Task: estimate the r²SCAN+rVV10 result for one Zn adatom on O/TiN(111) (θ_O = 1 ML, O on the sites of the next N layer) (remark: this method missed its lab check on metal adatoms; an idealized termination).
Answer: adatom adsorption energy, E<sub>ads</sub> = E(slab+atom) − E(slab) − E(atom) -0.158 eV

Q: What does r²SCAN+rVV10 give for a surface O atom (bonded to H and Zr, and to Hf of the adsorbate; 0.1 Å below the adsorbate-free surface's top heavy atom; one of 2 alike) beside the adsorbed product of the step O-H* + Hf(NEtMe)4 → O-Hf(NEtMe)3* + HNEtMe on hydroxylated (-111) facet of m-ZrO<sub>2</sub> bearing 2.3 terminal and 2.3 bridging OH groups plus 2.3 adsorbed H<sub>2</sub>O per nm² (0.75 nm⁻² coverage) (remark: the product may have lower forms)?
A: The O–H bond length is 0.96 Å, the O–Zr bond length is 2.15 Å and the oxygen–hafnium bond distance to the adsorbate is 2.14 Å.

Q: What does B3LYP-D4/C-PCM give for the first intermediate in the aqueous cleavage of the Ti-O bond of TiF3-OSi(OH)3 (a cluster model of a silicate of Ti) by HF with H3O⁺ (3 further explicit waters, etchant at 1 mol/L, its parts already together, a path on which the metal first binds the new group; at this point: with the bond whole and a new group other than water on the metal)?
A: The distance between the central Ti and the leaving O is 1.821 Å.

Q: What does DFT-HSE06 give for a complex of a native Ga interstitial and a substitutional B impurity at the Ga site in wurtzite GaN in P6<sub>3</sub>mc, hexagonal (charge 0, spin 1/2, about Cs symmetry, nucleus: N with 4 Ga at 1.94 to 1.95 Å, 3.74 Å from the atom with the most spin, mean of 2 alike)?
A: The p contribution to the site's PAW-sphere spin magnetisation is 0.017 electrons.

Task: estimate the BEEF-vdW on rev-vdW-DF2 geometries result for an ordered monolayer of the thiol C18H38S (R-SH → RS* + H*, R = octadecyl, H* on a surface anion) on clean β-Ga<sub>2</sub>O<sub>3</sub>(010) (1.46 molecules/nm², 1 per cell) (remark: this kind of calculation missed its lab check; such changes were mostly too negative; includes a rearrangement of the surface).
Answer: ΔWF upon coating (vacuum-level offset, band bending not included) -0.05 eV

Task: estimate the rev-vdW-DF2 result for the reaction Mo((CH3)3CN)2(N(CH3)2)2* → Mo(CH3C(CH2)(CH3)N)((CH3)3CN)(N(CH3)2)2* + H* on Mo(110) precovered with 2.3 (CH3)3CN per nm² (surface cell area 1.75 nm²).
Answer: zero-point energy correction to the forward activation energy -0.22 eV

Task: estimate the DFT-r2SCAN result for an O atom (bonded to 1 In and 2 Ga; 3.41 Å from the defect) at interstitial H (charge -1; as H on metal; nearest metals Ga at 1.6 Å, In at 2.0 Å, In at 3.3 Å, Ga at 3.4 Å and Ga at 3.5 Å) in In-Ga-O in the amorphous phase (In:Ga at. ratio 1:5) (remark: such values missed their lab check; a learned potential made the glass; usually not the lowest form at this charge).
Answer: electric quadrupole coupling constant C_Q of the O-17 nucleus 6.42 MHz and asymmetry parameter η of the electric field gradient tensor 0.22

Task: estimate the r²SCAN-D4/SMD//B3LYP-D4 result for the aqueous cleavage of the Si-O bond of Si(SiH3)3-OH (a cluster model of silicon) by acid hydrolysis with H3O⁺ (with 3 extra explicit water molecules and 1 M etchant, via an associative route) (remark: this method missed its lab check; no saddle was found, so a constrained structure stands in for it; probably too high, as the hydronium must stay beside the bond).
Answer: G(TS2) − G(separated reactants) for the Si–O bond-breaking step at 25 °C 81.0 kJ/mol

Task: estimate the HISS result for Cu on Si's site in zinc-blende SiGe in F-43m (an ordered alloy, net spin 1 μB at charge -2 and 0 μB at charge -3) (remark: such values missed their lab check).
Answer: E<sub>abs</sub> for electron photoemission to the conduction band from q = -3 (vertical) 0.27 eV, vertical emission energy for radiative hole capture at charge state -3 1.09 eV and vertical optical ionization energy, hole to the valence band, initial charge state -2 1.34 eV

Task: estimate the DFT-r2SCAN result for the recoil ejection of GeF from the surface of bare buckled-dimer Ge(100)-p(2×2) + F (6.3 nm⁻²) (recoil group: whole GeF, direction: outward normal, Ge-Ge bonds to surface: 3, depth of group's Ge below highest atom: 1.64 Å, cell: 1.28 nm², temperature: 0 K).
Answer: average Ge–Ge bond distance to the substrate before the kick 2.47 Å, d(Ge-F) within the group, prior to the kick 1.76 Å and Σq_Bader of the group before the kick 0.01 e

Q: What does HISS give for germanium on the indium site near the interface of a-HfO<sub>2</sub> on a-In<sub>3</sub>GaZn<sub>2</sub>O<sub>8</sub> (0.7 Å from interface 2 in a-In<sub>3</sub>GaZn<sub>2</sub>O<sub>8</sub>, coordinated by 6 O) (remark: one site in one model; the same calculation in HSE06 missed its lab check)?
A: The U_eff (q = 0) is -1.09 eV.

Task: estimate the RPBE//rev-vdW-DF2 result for the reaction Al(N(CH3)2)3* → Al(N(CH3)2)2* + N(CH3)2* on Al/Ni-terminated NiAl(110) precovered with 2.4 acac per nm² (1.64 nm² cell, acac: acetylacetonate) (remark: the reactant is unbound in this method, so this means little).
Answer: barrier height from the adsorbed reactant to the transition state 0.76 eV

Q: What does r²SCAN-D4/SMD//B3LYP-D4 with no outer waters give for the aqueous conversion of [Hf(C2H3O2)2(OH)3(H2O)]⁻ (pentagonal bipyramidal, singlet, ligand bound by 3 carboxyl O) to [Hf(C2H3O2)2(OH)3(H2O)]⁻ (octahedral, singlet, ligand bound by 2 carboxyl O) (ligand, in any protonation state: acetate) (remark: not checked against measurements)?
A: The change in standard Gibbs free energy at 25 °C is -6.0 kJ/mol.

Q: What does r²SCAN+rVV10 give for P in Cmce, orthorhombic (orthorhombic black phosphorus, a < c < b setting, relaxed (010)[101] shear)?
A: The gap between the layers (at 0% shear strain) is 3.223 Å, the gap between the layers (at 1.4% shear strain) is 3.223 Å, the gap between the layers (at 3.5% shear strain) is 3.223 Å, the gap between the layers (at 7% shear strain) is 3.233 Å, the gap between the layers (at 10.5% shear strain) is 3.255 Å and the gap between the layers (at 12.2% shear strain) is 3.269 Å.

Task: estimate the HSE06 on r²SCAN geometries result for an O atom (bonded to 2 In and 2 Zn; 3.74 Å from the defect) at interstitial H (charge -1; as a hydroxyl; nearest metals Zn at 2.3 Å, Zn at 2.4 Å, Zn at 2.7 Å, In at 2.7 Å and In at 3.0 Å) in In-Zn-O in the amorphous phase (In:Zn at. ratio 2:1) (remark: such values missed their lab check; a learned potential made the glass; it may ionize in a larger cell; metals trap two of the electrons, and in HSE06 such forms are almost never as stable as charge +1).
Answer: electric quadrupole coupling constant C_Q of the O-17 nucleus -1.76 MHz

Q: What does r²SCAN+rVV10//rev-vdW-DF2 give for the reaction TiI4* → TiI3* + I* on Al-terminated γ-TiAl(110) precovered with 8.8 CH3 per nm² (surface cell area 1.37 nm²) (remark: the same calculation in rev-vdW-DF2 missed its lab check on clean surfaces' barriers; the layer has a lower arrangement that the search missed; the surface itself rearranges; the energy of spin polarization is rev-vdW-DF2's; counts from the reactant's rearranged layer; the search may have missed a lower arrangement of the layer; may include a further rebuilding of the surface; the layer is metastable; the slab's lower magnetic state isn't used; it binds differently on the clean surface; DFT didn't follow the whole path; the clean surface's value is doubtful)?
A: The TS energy shift, covered minus clean surface, gas-referenced is 0.55 eV.

Q: What does optB88-vdW//rev-vdW-DF2 give for Cl-precovered Ru(0001) (6.9 × 10¹⁴ Cl cm⁻²): H<sub>2</sub>* → 2 H* (surface cell area 1.02 nm²) (remark: the same calculation in rev-vdW-DF2 missed its lab check on clean surfaces' barriers; it binds differently on the clean surface)?
A: The TS energy shift, covered minus clean surface, gas-referenced is 0.57 eV.

Task: estimate the RPBE//rev-vdW-DF2 result for the reaction Ni(tmeda)Cl2(g) + 2 AlH3(N(CH3)3)(g) → Ni(s) + 2 AlCl(g) + 2 N(CH3)3(g) + 2 C2H2(g) + 2 HCN(g) + 8 H2(g) (tmeda: tetramethylethylenediamine) (remark: this method missed its lab check, putting depositions too far uphill).
Answer: electronic contribution to the reaction energy 8.90 eV, Gibbs free energy of reaction at 200 °C and 1 bar partial pressure of each gas -1.71 eV, Gibbs free energy of reaction at 300 °C and 1 bar partial pressure of each gas -3.56 eV and Gibbs free energy of reaction at 400 °C and 1 bar partial pressure of each gas -5.43 eV

Task: estimate the binary-encounter-Bethe (BEB) theory on G0W0 levels//ωB97X-D3(BJ) result for gaseous WCl2 (name: tungsten dichloride) (remark: not checked against measurements; a ground state's spin is unsure).
Answer: ionization rate constant K<sub>iz</sub> for Maxwellian electrons at T<sub>e</sub> = 2 eV 5.6e-16 m³/s, ionization rate constant K<sub>iz</sub> for Maxwellian electrons at T<sub>e</sub> = 3 eV 3.9e-15 m³/s, ionization rate constant K<sub>iz</sub> for Maxwellian electrons at T<sub>e</sub> = 5 eV 2.3e-14 m³/s and ionization rate constant K<sub>iz</sub> for Maxwellian electrons at T<sub>e</sub> = 10 eV 1e-13 m³/s

Task: estimate the r²SCAN+rVV10 result for the removal of one surface atom as H2O(g) on TiO<sub>2</sub>-terminated (001) surface of tetragonal SrTiO<sub>3</sub>, bare before adsorbing 2.5 HBr per nm² (1.21 nm² surface cell) (remark: not checked against measurements; a rebuilt layer, which a real surface needn't reach; an upper bound).
Answer: lowest-energy removal cost among the sites examined, any ligands taken off the surface 1.71 eV

Task: estimate the DFT-r2SCAN result for an O vacancy holding one H (charge 0; as H on metal; the missing O was bonded to 3 In; nearest metals In at 2.1 Å, In at 2.1 Å, In at 2.2 Å, In at 3.1 Å and Zn at 3.5 Å) in In-Zn-O in the amorphous phase (In:Zn at. ratio 5:1) (remark: not checked against measurements; a learned potential made the glass; the structure isn't a minimum in HSE06; it may ionize in a larger cell; this form is never the stable one in HSE06).
Answer: square root of the second central moment of the full EPR spectrum due to In, Ga and H hyperfine interactions 293.6 mT, residual In, Ga and H hyperfine-induced ESR width without the dominant nucleus (SD of the full spectrum about its centre) 78.3 mT and fractional spin participation ratio in a supercell of approximately 170 atoms 0.050

Q: What does harmonic transition-state theory on rev-vdW-DF2 give for SiH<sub>3</sub>Cl* → SiH<sub>2</sub>Cl* + H* on Cl-precovered Co/Si-terminated CoSi(100) (8.5 Cl/nm²) (surface cell area 1.17 nm²) (remark: this method missed its lab check on clean surfaces' barriers; the surface itself rearranges; an adsorbed state may be short-lived)?
A: The log10 of the rate constant of the forward reaction in s⁻¹ at 200 °C is 2.2, the log10 of the rate constant of the forward reaction in s⁻¹ at 300 °C is 3.7 and the log10 of the rate constant of the forward reaction in s⁻¹ at 400 °C is 4.8.

Task: estimate the DFT-r2SCAN result for GaAs (F-43m) with Hf on 1.56% of the Ga sites (3.4×10²⁰ cm⁻³) (periodic array of neutral dopants, at the undoped r2SCAN lattice, no spin-orbit coupling) (remark: the same calculation in HSE06 missed its lab check; dopant states pin the Fermi level, so the carrier count is an estimate).
Answer: ΔE<sub>BM</sub> (pristine host, rigid-band model, equal electron density) 0.355 eV, optical mass m<sub>opt</sub> of the unperturbed host bands filled to the same electron concentration 0.104 mₑ and rigid-band unscreened plasma energy of the pristine host at equal electron density 0.477 eV

Task: estimate the B2GP-PLYP-D3(BJ)//ωB97X-D3(BJ) result for the gas-phase dissociative ionization e⁻ + CoCp(CO)(NCMe) → CoCp(NCMe) + CO⁺ + 2 e⁻ (NCMe: acetonitrile) (remark: not checked against measurements; the double hybrid and the other functionals disagree; a ground state's spin is unsure; spin-contaminated).
Answer: 0 K thermochemical limit for the reaction 16.46 eV

Task: estimate the LDA on r²SCAN+rVV10 geometries result for a free-standing (101) slab of tetragonal (P42/nmc) ZrO<sub>2</sub> with 6 cation layers (indexed on a 3.6 × 3.6 × 5.2 Å cell, with 2 H2O taken up on each face, doped with 1 La for Zr and 1 interstitial H per 45 Å² cell, dopants in the outermost cation layer) (remark: not checked against measurements; includes a lasting rearrangement of the host; sensitive to the arrangement of H).
Answer: dopant-induced shift in the vacuum-level step ΔE<sub>vac</sub> (dopant side minus far side) -0.45 eV

Task: estimate the TASK result for O on N's site with added H near the interface of pseudomorphic Al0.25Ga0.75N on GaN(0001) (3.4 Å into the Al0.25Ga0.75N from interface 1, the Ga face, (0001), of GaN against Al0.25Ga0.75N) (remark: one site in one model; its depth differs with its charge; the same calculation in HSE06 missed its lab check).
Answer: ε(+2/0) − E<sub>VBM</sub>, GaN 2.01 eV

Q: What does LC-ωPBE-D3(BJ)/SMD//B3LYP-D4 with no outer waters and a literature proton hydration energy give for the aqueous equilibrium [Ni(C10H12N2O8)(H2O)]²⁻ ⇌ [Ni(C10H12N2O8)(OH)]³⁻ + H⁺ (ligand, in any protonation state: ethylenediaminetetraacetate) (remark: the same calculation in ωB97M-V/SMD missed its lab check; the method's mean absolute error on like measurements is 4.1 log units; a species may have a lower form)?
A: The acid dissociation constant (pKa) at 25 °C is 20.2.

Task: estimate the TASK result for O interstitial (O_i) near the interface, m-HfO<sub>2</sub>(001) on a-SiO<sub>2</sub> (0.3 Å into the monoclinic HfO2 from interface 2, bonded to 2 Si at charge +2, bonded to 2 Si at charge -2) (remark: one site in one model; the defect moves or rebonds away from this site; the same calculation in HSE06 missed its lab check).
Answer: Fermi level above the monoclinic HfO<sub>2</sub> VBM at which charge states 0 and -2 have equal formation energy 1.76 eV

Task: estimate the DFT-HSE06 result for a germanium vacancy (V_Ge) in the vicinity of the Ge(001)-GeO<sub>2</sub> interface (Ge side of interface 1, 7.9 Å in, site bound to 4 Ge) (remark: one site in one model; not converged with the cell's size; this method missed its lab check).
Answer: vertical CTL (-1 → -2) referenced to the Ge VBM 0.36 eV, relaxation energy after the vertical transition from charge -1 to -2 0.19 eV, vertical CTL (-2 → -1) referenced to the Ge VBM 0.02 eV, relaxation energy after the vertical transition from charge -2 to -1 0.16 eV and mass-weighted atomic displacement on charge capture or emission, ΔQ (-1/-2) 4.8 amu^½ Å

Task: estimate the DFT-r2SCAN result for Ti substituting for Ni at the coincidence interface of Si-terminated NiSi2(111) with O-terminated α-quartz SiO2(0001) (solute in place of Ni, 2.3 Å away from the interface plane, areal density one solute per 0.88 nm², 7:4 cell matching, rotation angle 19.1°, SiO<sub>2</sub> in-plane strains of 2.4% and 2.4%) (remark: not checked against measurements; an idealized interface, with no sites tried inside the SiO2; the partner has distorted; the two sides sheared, so it depends on the coverage).
Answer: segregation energy from its most stable form, off the lattice sites beside an empty Ni site, in bulk NiSi2 (negative if bound) -0.50 eV

Q: What does r²SCAN+rVV10 give for the reaction Ge-O-H* + Sn(NMe2)4 → Ge-O-Sn(NMe2)3* + HNMe2 (next cycle's ligand exchange; following O-H* + GeCl4 → O-GeCl3* + HCl and then O-GeCl3* + H2O → O-GeCl2(OH)* + HCl and then O-GeCl2(OH)* + H2O → O-GeCl(OH)2* + HCl and then O-GeCl(OH)2* + H2O → O-Ge(OH)3* + HCl; the grafted Ge is bonded to one O of the surface) on α-cristobalite SiO<sub>2</sub>(101) surface with 4.9 single silanol groups/nm² (1.63 nm² supercell)?
A: The outward dipole of the supercell after the reaction and removal of any gaseous by-product, minus that of the pre-reaction surface is 0.59 e Å.

Q: What does r²SCAN molecular dynamics give for the O primary knock-on atom (PKA) in InGaZnO<sub>4</sub> (layered, Ga/Zn-ordered structure, axes b < a < c, bonded to 3 In and 1 Zn, 182-atom cell at 0 K, kicked along [0.54 -0.85 1], 38° from pointing at a bonded neighbour, on a line that passes 0.7 Å from the O atom 4.7 Å ahead, one trajectory after a recoil of 18.8 eV) (remark: may be off, as a trajectory didn't conserve energy well)?
A: The distance of the primary knock-on atom (PKA) from its initial position at 2.99 fs is 0.44 Å, the distance of the primary knock-on atom (PKA) from its initial position at 3.74 fs is 0.55 Å, the distance of the primary knock-on atom (PKA) from its initial position at 6.04 fs is 0.85 Å, the distance of the primary knock-on atom (PKA) from its initial position at 8.54 fs is 1.13 Å, the distance of the primary knock-on atom (PKA) from its initial position at 12.49 fs is 1.49 Å and the distance of the primary knock-on atom (PKA) from its initial position at 18.91 fs is 2.02 Å.